Calculated properties

crystal  symmetry  system  theory  band gap of the bands used, in HSE06, negative for an overlap [eV]
rhombohedral NaScS2  R-3m, No. 166  temperature: 300, bands: hse06, doping: 18  r2SCAN's bands fitted to HSE06's (without spin-orbit coupling)  2.74